Simulation summary

r2SCAN+U gives CdFeF6 in C2 a largest atom-resolved magnetic moment of 3.34 Bohr magnetons, a volume magnetization μ0M of 0.44 T and a ferromagnetic stabilization energy relative to the lowest competing magnetic order of 5 meV per magnetic atom.
r2SCAN+rVV10 gives NaGd3As2S2 in R-3m (remark: the magnetic order is undecided) a largest atom-resolved magnetic moment of 7.03 Bohr magnetons, a volume magnetization μ0M of 0.42 T and a ferromagnetic stabilization energy relative to the lowest competing magnetic order of -7 meV per magnetic atom.
r2SCAN predicts that La2Co4Ge3Sb in P4mm (remark: the magnetic order is undecided) has a largest atom-resolved magnetic moment of 1.21 Bohr magnetons, a volume magnetization μ0M of 0.00 T, a magnitude of the spin polarization at the Fermi level of 0.0 % and a ferromagnetic stabilization energy relative to the lowest competing magnetic order of -3 meV per magnetic atom.
PBE gives KMnO2 in I-42d a largest atom-resolved magnetic moment of 2.84 Bohr magnetons, a volume magnetization μ0M of 0.00 T, a magnitude of the spin polarization at the Fermi level of 0.0 % and a ferromagnetic stabilization energy relative to the lowest competing magnetic order of -81 meV per magnetic atom.
PBE predicts that α-MnS in Fm-3m has a largest atom-resolved magnetic moment of 4.37 Bohr magnetons and a volume magnetization μ0M of 1.63 T. Experiment gives it an ordered moment of 5 μB (α, for Mn, low temperature, neutron diffraction).
r2SCAN+U predicts that Li4FeCl6F in F-43m has a largest atom-resolved magnetic moment of 4.09 Bohr magnetons, a volume magnetization μ0M of 0.00 T and a ferromagnetic stabilization energy relative to the lowest competing magnetic order of -8 meV per magnetic atom.
r2SCAN predicts that RbCr(CO3)2 in R-3 (remark: the magnetic order is undecided) has a largest atom-resolved magnetic moment of 2.44 Bohr magnetons, a volume magnetization μ0M of 0.27 T and a ferromagnetic stabilization energy relative to the lowest competing magnetic order of 0.0 meV per magnetic atom.
r2SCAN predicts that KCu2O3 in I41/amd has a largest atom-resolved magnetic moment of 0.14 Bohr magnetons, a volume magnetization μ0M of 0.00 T and a magnitude of the spin polarization at the Fermi level of 0.0 %.
r2SCAN+rVV10 predicts that CuFeI4 in I-4 has a largest atom-resolved magnetic moment of 3.65 Bohr magnetons, a volume magnetization μ0M of 0.00 T and a ferromagnetic stabilization energy relative to the lowest competing magnetic order of -30 meV per magnetic atom.
r2SCAN gives RbRuO3 in Pm-3m a largest atom-resolved magnetic moment of 1.21 Bohr magnetons, a volume magnetization μ0M of 0.00 T and a ferromagnetic stabilization energy relative to the lowest competing magnetic order of -188 meV per magnetic atom.
r2SCAN predicts that TlCrSe2 in R-3m has a largest atom-resolved magnetic moment of 3.01 Bohr magnetons, a volume magnetization μ0M of 0.37 T, a magnitude of the spin polarization at the Fermi level of 77 % and a ferromagnetic stabilization energy relative to the lowest competing magnetic order of 4 meV per magnetic atom.
r2SCAN+U+rVV10 predicts that KMn2O3(OH) in P21/m has a largest atom-resolved magnetic moment of 3.33 Bohr magnetons, a volume magnetization μ0M of 0.00 T and a ferromagnetic stabilization energy relative to the lowest competing magnetic order of -37 meV per magnetic atom.
PBE predicts that MnAl2O4 spinel has a largest atom-resolved magnetic moment of 3.87 Bohr magnetons, a volume magnetization μ0M of 0.00 T and a ferromagnetic stabilization energy relative to the lowest competing magnetic order of -52 meV per magnetic atom. Experimentally, it has an ordered moment of 3.7 μB (spinel, for Mn, neutron diffraction).
r2SCAN gives Mn2O(CN2) in P-6m2 a largest atom-resolved magnetic moment of 4.09 Bohr magnetons, a volume magnetization μ0M of 0.00 T and a ferromagnetic stabilization energy relative to the lowest competing magnetic order of -171.4 meV per magnetic atom.
r2SCAN predicts that Mn3O2F2 in C2/m has a largest atom-resolved magnetic moment of 4.14 Bohr magnetons, a volume magnetization μ0M of 0.00 T and a ferromagnetic stabilization energy relative to the lowest competing magnetic order of -119 meV per magnetic atom.
PBE predicts that YCo2 in P6_3/mmc has a largest atom-resolved magnetic moment of 1.26 Bohr magnetons, a volume magnetization μ0M of 0.50 T, a magnitude of the spin polarization at the Fermi level of 59 % and a ferromagnetic stabilization energy relative to the lowest competing magnetic order of 16 meV per magnetic atom. As measured, YCo2 (amorphous) has a saturation moment per atom of 1.07 μB (approximate, moment per Co atom).